formula, symmetry, case, method, remark, result
CoSi2, #225, Na interstitial migration, optB86b-vdW on r2SCAN geometries, not checked against measurements, "3D migration barrier 2.29 eV; solution energy at the highest saddle point, relative to bulk Na 5.14 eV"
surface-hydroxylated m-HfO2(-111) (2.3 OH_t and 2.3 OH_br per nm²), -, "O atom (bonded to Ru, and to Hf of the surface; one of 2 alike) of intact adsorbed RuO4, coverage 0.76 per nm²", r2SCAN ΔSCF on r2SCAN+rVV10 geometries, "not checked against measurements; less sure, as electrons probably drifted into a level that the hole pulls down", O 1s core-level shift with respect to Ru-bound O in gaseous RuO4 -3.71 eV; O 1s final-state shift (screening part only) vs. Ru-bonded O in RuO4(g) -2.06 eV
the reaction NH3* + Br* → NH2* + HBr* on Mo(110) precovered with 6.2 Br per nm², -, 1.12 nm² cell, harmonic transition-state theory on optB88-vdW//rev-vdW-DF2, "the same calculation in rev-vdW-DF2 missed its lab check on clean surfaces' barriers; the barrier may be too high, as the path starts above the reactants' lowest state", "log₁₀(k1/s⁻¹), forward step, per site with θ = 1 for each adsorbed reactant, T = 200 °C -8.8; log₁₀(k1/s⁻¹), forward step, per site with θ = 1 for each adsorbed reactant, T = 300 °C -5.0; log₁₀(k1/s⁻¹), forward step, per site with θ = 1 for each adsorbed reactant, T = 400 °C -2.3; 300 °C reverse rate constant per site at unit coverages, log10(k/s⁻¹) 8.1"
amorphous carbon-doped silicon oxide (SiCOH) with a methyl/Si molar ratio of two thirds (represented by Si27C18O45H54), -, "reaction Si-O + H2 → Si-H + H-O of one molecule with one Si-O bond, at one 1.64 Å bond picked as typical, with the attacked Si bonded to 3 O and 1 C, and the leaving O to 2 Si at an angle of 138° to the bond, in the product", r2SCAN+rVV10, the glass is a bond-switching model, attacked-Si Bader charge 3.02 e; Bader charge q(O) of the leaving atom -1.46 e; net Bader charge on the reacting molecule's attacking H -0.69 e; transferred-H Bader charge 0.64 e
gaseous GaCl3(PH3), -, -, PBE0-D3(BJ), -, d_Ga-Cl (central atom-ligand bond) 2.145 angstrom; d_Ga-P (central atom-ligand bond) 2.480 angstrom; intrinsic atomic orbital charge on the central Ga 0.66 e; Bader partial charge on the Ga centre 1.58 e
gaseous HfMeCl2, -, name: dichloro(methyl)hafnium, CCSD(T)//ωB97X-D3(BJ), not checked against measurements, vertical ionisation energy (VIE) 7.65 eV; AIE 7.29 eV; EA_vert 1.14 eV; electron affinity (adiabatic) 1.19 eV; anion vertical electron detachment energy (VEDE) 1.26 eV
gaseous CHBr, -, name: bromomethylene, r2SCAN-D4//ωB97X-D3(BJ), not checked against measurements, anion vertical electron detachment energy (VEDE) 1.83 eV
HfCp2Me2 adsorbed on bare Cu(111), -, "coverage 1.14 per nm², intact", r2SCAN+rVV10, this method missed its lab check, binding energy to the surface (negative if bound) -0.93 eV
bare W(110) surface, -, "one impact of a neutral 35 eV Ar atom, incident along the normal, aimed at a point 0.1 Å from the highest W atom, on a line that passes 0.10 Å from W at the top and 1.48 Å from W 2.1 Å below the top, slab at 0 K, depths below the host's highest atom, negative above it", r2SCAN molecular dynamics, "one trajectory, not a mean", kinetic energy carried by the projectile 33 fs into the trajectory 14.23 eV; kinetic energy carried by the projectile 40.4 fs into the trajectory 16.75 eV; kinetic energy carried by the projectile 47.6 fs into the trajectory 17.15 eV; kinetic energy carried by the projectile 54.7 fs into the trajectory 17.22 eV
nitrided SiO2 on the 4H-SiC{0001} faces, -, C atom (bonded to 2 H at 1.08 to 1.10 Å and 2 Si at 1.94 to 1.98 Å; bonded to the added H; 0.7 Å into the amorphous SiO2 from the interface at the Si face (0001) of 4H-SiC) at interstitial H (charge +1; 1.6 Å into the amorphous SiO2 from the interface at the Si face (0001) of 4H-SiC) in a stack, PBEsol ΔSCF on HSE06 geometries, atoms' shifts narrowly missed their lab check; one small model of the interface, "ΔEB(C 1s) relative to the same atom in the defect-free system 0.35 eV; C 1s core-level shift in the initial-state approximation, with respect to the same atom in the absence of the defect -0.14 eV; final-state term of ΔEB(C 1s) relative to the same atom in the defect-free model 0.49 eV"
a-InGaO (In:Ga = 1:1), -, "O atom (neighbours Ga at 1.91 Å (which has 4 O), In at 2.05 Å (4 O), In at 2.19 Å (5 O); 3.4 Å from the defect) at an O vacancy holding one H (charge 0; as H on metal; the missing O was bonded to 3 In and 1 Ga; nearest metals In at 1.6 Å, Ga at 2.2 Å, In at 2.3 Å, In at 3.3 Å and Ga at 3.6 Å)", LAK on r2SCAN geometries, a learned potential made the glass; this form is never the stable one in HSE06, s-channel spin population in the atom's projector augmented-wave sphere 0.005 electrons; p-projected spin density integrated over the atomic PAW sphere 0.064 electrons
"a-InGaZnO4 (low density, 4.75 g/cc)", -, "O atom (bonded to 1 In, 1 Ga and 1 Zn at 1.84 to 2.16 Å), defect-free, quenched sample 3", r2SCAN with semicore states, such values missed their lab check; a learned potential made the glass, ¹⁷O quadrupole coupling constant (C_Q) 4.22 MHz
Ge, -, "Ta substitutional (Ta_{Ge}), charge -1, 2 unpaired electrons, no free-carrier scattering", PBEsol (partly with r2SCAN force constants) + T-matrix and Boltzmann transport, "the same calculation in r2SCAN missed its lab check on dopants that give free carriers; leaves out scattering by the defect's spin or reorientation; from a small supercell, whose images affect the defect strongly; the host's gap nearly or wholly closes in this functional; sensitive to a small gap between the defect's levels", "threshold defect concentration (10% decrease in lattice thermal conductivity κ_lat, 300 K) 5.3e+18 cm⁻³; threshold defect concentration (50% decrease in lattice thermal conductivity κ_lat, 300 K) 1.2e+20 cm⁻³"
otherwise H-covered Si(001)-2×1, -, "band of the Si-H stretch of SiH bonded to Cl and two Si (one mode per cell) at the reacting site before the step Cl* + H* → HCl(g) (with both atoms from the first of two neighbouring top atoms that aren't dimerised (SiH-Cl and GeH-H); each site atom also has an outer H), 2.4 nm² cell", r2SCAN+rVV10, -, ω_harm 2164 1/cm; anharmonic frequency (Morse estimate) 2082 1/cm; ν̃_harm with H replaced by ²H 1555 1/cm
amorphous In-Ga-Zn oxide (In:Ga:Zn = 10:1:1), -, "O atom (bonded to 3 In and 1 Zn at 2.07 to 2.30 Å), defect-free, quenched sample 3", LAK on r2SCAN geometries, such values missed their lab check; a learned potential made the glass, ¹⁷O quadrupole coupling constant (C_Q) 3.80 MHz
beta-Si3N4, -, "Hf interstitial migration, path: the lowest for long-range travel along one line, charge +2", DFT (PBEsol), the supercell may bias an open shell's anisotropy; not checked against measurements, "rate of change of the diffusion barrier with equibiaxial tensile strain in the (001) plane -54 meV/%; (∂Em/∂ε)_min over orientations, uniaxial stress along [100], tension positive -77 meV/%; maximum strain derivative of the migration barrier over orientations, uniaxial stress along [100] (tensile strain positive) 35 meV/%"